DFT results

According to rev-vdW-DF2, OH on N's site in free-standing monolayer h-BN (remark: one charge is never the lowest in HSE06 (negative U); the conduction band edge is a weakly bound state; such values missed their lab check) has a transition level below conduction band (+2/+1) of 5.54 eV and a transition level below conduction band (+1/0) of 4.90 eV.

At the r²SCAN level, a Zn atom (bonded to 4 O; 3.68 Å from the defect) at an O vacancy (charge 0; the missing O was bonded to 1 In, 2 Ga and 1 Zn; nearest metals Zn at 1.7 Å, Ga at 1.8 Å, Ga at 1.9 Å, In at 2.5 Å and Zn at 3.7 Å) in low-density amorphous structure of InGaZnO4 at 5.24 grams per cubic centimetre (remark: such values missed their lab check; a learned potential made the glass) shows a quadrupole coupling C_Q of ⁶⁷Zn of -25.1 MHz and a field-gradient asymmetry η of 0.21.

At the r2SCAN+rVV10 level, single Mn atom on free-standing ML 1T-PtSe2 with a top-bottom Se vacancy pair at the shortest possible separation (at the transition state for passing through) shows a deformation energy of the sheet of 2.34 eV.

At the r2SCAN+rVV10 level, free-standing rs-MgO(110) (bulk space group Fm-3m, thickness of 10 cation layers) (2×2 cell, with 1 × (O replaced by 2 Cl) on each face per 50 Å² cell) (remark: not checked against measurements) shows a spacing between cation layers 1 and 2 (counted from the surface, mean of both faces) of 1.752 Å, a spacing between cation layers 2 and 3 (counted from the surface, mean of both faces) of 1.468 Å, a spacing between cation layers 3 and 4 (counted from the surface, mean of both faces) of 1.494 Å, a spacing between cation layers 4 and 5 (counted from the surface, mean of both faces) of 1.475 Å and a spacing between cation layers 5 and 6 (counted from the surface, mean of both faces) of 1.485 Å.

According to LDA, HfO2 in the monoclinic P21/c phase (clamped to the polar phase's (011) plane at -1% biaxial strain, in its own lowest orientation) (remark: not checked against measurements) has an energy relative to the polar Pca21 film of 17.6 meV per formula unit.

According to HSE06-D3(BJ)//r2SCAN+rVV10, a full inhibitor layer of phenol (bound by phenol → C6H5O* + H*, opening a bond of the surface) on methylated amorphous SiO2 with 2.8 × 10¹⁴ Si-CH3/cm² and 1.4 × 10¹⁴ OH/cm² (SiOCH model) (1.45 nm² cell, 3.4 molecules per nm²) (remark: r2SCAN+rVV10 missed its lab check on layers' densities and losses; one patch of a glass that a learned potential made; the slab may have a lower form; this layer may not form) has a mean reaction energy per molecule of -0.84 eV.

According to r2SCAN with HSE06 band edges, Zn on C's site in 4H-SiC (P63mc) (on the 2b site with 4 Si neighbours at a mean 1.88 Å, with the pure elements as reservoirs) (remark: not checked against measurements) has a formation energy with Fermi level in mid gap of 7.19 eV and a most stable charge with Fermi level in mid gap of 1 e.

At the r2SCAN+rVV10 level, tetragonal (P42/nmc) ZrO2 with Mg on 3.12% of the cation sites and compensating vacancies on 1.56% of the O sites (clamped to the polar phase's (111) plane at +2% biaxial strain, in its own lowest orientation, one quasi-random Zr31MgO63 cell) (remark: the tetragonal cell is distorted, and is tetragonal only on average) shows a mean Born effective charge of Mg of 2.25 e, a mean Born effective charge of Zr of 5.36 e and a mean Born effective charge of O of -2.67 e.

According to ωB97M-V/C-PCM//B3LYP-D4, the aqueous cleavage of the Si-Br bond of SiH3-Br by acid hydrolysis with H3O⁺ (3 further explicit waters, etchant at 1 mol/L, associative path) (remark: this method missed its lab check; no saddle was found, so a constrained structure stands in for it; probably too high, as the hydronium must stay beside the bond) has a Gibbs energy of the first transition state relative to the separated reactants (Si-O forms, 25 °C) of 64.8 kJ/mol.

At the r²SCAN level, RuAl (Pm-3m) (in hydrostatic tension) (remark: run without spin, though a magnetic state lies lower at the highest stress; past the first instability in r2SCAN) shows a volume change (at 12% mean linear strain) of 40.5 %, a volume change (at 14% mean linear strain) of 48.2 %, a volume change (at 16% mean linear strain) of 56.1 %, a volume change (at 18% mean linear strain) of 64.3 % and a volume change (at 20% mean linear strain) of 72.8 %.

According to r²SCAN, the intrinsic stacking fault on (1 1 1) with displacement vector 1/6[1 1 -2] in fcc Ir has an excess volume per area of 0.01 Å and a shortest Ir-Ir distance of 2.71 Å.

At the r2SCAN on HSE06 geometries level, Se on Si's site next to a vacancy of Si in diamond cubic Si (Fd-3m) (charge 0, spin 1, about C3v symmetry, nucleus: Si with 4 Si at 2.36 to 2.37 Å, 3.99 Å from the atom with the most spin, mean of 6 alike) (remark: the ground state is unsure) shows a net spin on the atom (in its Voronoi cell) of 0.032 electrons.

According to harmonic transition-state theory on RPBE//rev-vdW-DF2, the decomposition of chemisorbed or physisorbed CH2 to surface-bound CH and H on Hf/N-terminated HfN(100) (remark: the program warned about an electronic state) has a log10 of the forward rate constant in s⁻¹ (200 °C) of -5.8, a log10 of the forward rate constant in s⁻¹ (300 °C) of -2.5, a log10 of the forward rate constant in s⁻¹ (400 °C) of -0.2 and a log10 of the backward rate constant in s⁻¹ (300 °C, per site at unit coverages) of 3.6.

At the one-shot HSE06 on r2SCAN+rVV10 orbitals and geometries level, a substrate-free ZrO2 film 6 cation layers thick, cut parallel to the (001) plane of the monoclinic P21/c crystal (with 2 × (O replaced by NH) on each face per 27 Å² cell) (remark: not checked against measurements) shows a surface energy (mean of both faces, relative to the crystal and free NH3 and H2O at 0 K) of 2.65 J/m2, an energy relative to the bulk monoclinic (P21/c) phase and free NH3 and H2O at 0 K of 739.4 meV per cation and an energy change from the bare film (per O replaced by NH, taking up NH3 and giving off H2O, negative if favorable) of 0.982 eV.

According to r2SCAN+rVV10, the band of the antisymmetric N-H stretch of hydrogen-bonded NH2 bonded to Si (the lower in wavenumber of 2 such; 3 modes per cell) at the reacting site after the step N-MoF5* + NH3 → N-MoF4(NH2)* + HF (earlier: MoF6 binds at N-H and loses F as HF; one surface proton had also moved) on NH2/NH-terminated β-Si3N4(0001) (6.0 NH2 nm⁻², 6.0 NH nm⁻²) (1.5 nm² cell) (remark: such values missed their lab check in r2SCAN+rVV10; the product may have lower forms; rough for a hydrogen-bonded group) has an anharmonic wavenumber (Morse estimate) of 3409 cm-1.

According to ωB97M-V/SMD//B3LYP-D4, the second transition state in the aqueous cleavage of the Si-Si bond of Si(SiH3)F2-SiH3 (a cluster model of silicon) by HF (3 further explicit waters, etchant at 1 mol/L, associative path; at this point: Si-Si breaks and 2 H transfers) has a Si-Si Wiberg bond order (bond to the leaving group) of 0.07, an intrinsic atomic orbital charge on the central Si of 1.64 e and an intrinsic atomic orbital charge on the leaving Si of -0.24 e.

According to PBE0-D3(BJ) on r2SCAN+rVV10 geometries, one Ne atom in HfSiO4 in the amorphous state (remark: not checked against measurements; a learned potential made the glass; in some cells the top is approximate, as no saddle converged) has a barrier to permeation (highest point of the easiest path through the glass, relative to the free gas, median over 5 cells) of 0.96 eV and a barrier to diffusion (highest point of the easiest path through the glass, relative to the lowest site, median over 5 cells) of 1.00 eV.

At the ωB97M-V/C-PCM//B3LYP-D4 with no outer waters level, [Ni(H2O)6]²⁺(aq) + C3H4N2(aq) ⇌ [Ni(C3H4N2)(H2O)5]²⁺(aq) + H2O (ligand, in any protonation state: imidazole) (remark: the same calculation in ωB97M-V/SMD missed its lab check) shows a log10 of the binding constant at 25 °C of 6.9.

According to r2SCAN+rVV10, a shorted capacitor of wurtzite Al0.67Sc0.33N (0001) between Pt(111) electrodes (12 cation planes thick, ordered alloy with zigzag chains of the rarer cation, fcc Pt strained to fit the film, abrupt single-domain model, planes counted from the interface that the polarization points away from) (remark: not checked against measurements) has a mean cation Bader charge in cation plane 7 of 2.23 e, a mean cation Bader charge in cation plane 8 of 2.23 e, a mean cation Bader charge in cation plane 9 of 2.23 e, a mean cation Bader charge in cation plane 10 of 2.23 e, a mean cation Bader charge in cation plane 11 of 2.23 e and a mean cation Bader charge in cation plane 12 of 2.19 e.

According to scalar-relativistic ωB97M-V, an isolated Mg⁰–Sr⁰ atom pair (lowest electronic state found, relative to the separate atoms) (remark: not checked against measurements) has an interaction energy (0.2 Å apart) of 8666.4 eV, an interaction energy (0.25 Å apart) of 5410.4 eV, an interaction energy (0.3 Å apart) of 3531.9 eV, an interaction energy (0.35 Å apart) of 2411.4 eV, an interaction energy (0.4 Å apart) of 1718.9 eV and an interaction energy (0.45 Å apart) of 1270.4 eV.

At the LC-ωPBE-D3(BJ)/SMD//B3LYP-D4 level, OH⁻-mediated Hf–O bond scission in the HfO2 model cluster Hf(OH)3-OHf(OH)3 in water (1 further explicit water, etchant at 1 mol/L, hydrolysis) (remark: this method missed its lab check; the change with temperature is unreliable; the metal has fewer neighbors than in many solids, so may react far more easily than its film; the metal may hold too few waters; with so few waters the separated reactants lie too high, so the etchant seems too reactive; ωB97M-V's barriers on metals are below measured ones; forms with a further bridge, which can be much lower, were left out) shows a log10 of the Eyring rate per bond in s⁻¹ (80 °C, 1 mol/L of etchant) of 4.1.

At the HSE06 level, Ti on Hf's site in HfZrO4 (Pc) (an ordered alloy, in its lowest form at each charge) (remark: not checked against measurements) shows a relaxation volume (charge -2, Fermi level at the valence band top) of 3.8 Å³ and a relaxation volume (charge -2, Fermi level at the conduction band bottom) of 0.3 Å³.

According to rev-vdW-DF2, the reaction BC* → B* + C* on Ru(10-15) has a B-C distance in the transition state (breaking bond) of 1.93 Å, a magnitude of the transition state's imaginary frequency (rigid slab) of 226 cm-1, a net Bader charge on the adsorbate in the transition state of -0.58 e and a zero-point correction to the forward barrier of -0.03 eV.

According to r²SCAN, the fcc Ag bicrystal boundary of Σ3 asymmetric tilt type, (110)∥(114), tilt axis [1-10] (remark: this method missed its lab check) has a grain boundary energy of 0.278 J/m² and an excess volume per area of 0.16 Å.